DFT results

r²SCAN+rVV10 gives C3H3F3N4 (No. 14) a me* (DOS) of 5.6 m0, an electron effective density of states (Nc) at 300 K of 3.3e+20 cm⁻³, an energy of the next conduction band above the lowest one of 0.00 eV, a hole effective mass mh* of 11 m0, a DOS effective mass m*_DOS (holes) of 10 m0 and a Nv at 300 K of 8.5e+20 cm⁻³.